Calculated properties

At the PBEsol level, a sulfur-on-phosphorus substitution (S_P) in zincblende InP (charge state +1) shows a d(S–In) for the 4 closest In atoms of 2.65 angstrom and a force constant k of the S–In stretch (4 nearest In atoms) of 2.7 eV/Å².